DFT results

With WC, we obtain for Mg$_{3}$ZnS$_{4}$ (P-43m) a formation energy of -1.28 eV per atom.
With Stillinger-Weber (force field), we obtain for HgZn$_{7}$S$_{8}$ (Pm) a bulk modulus of 82 GPa.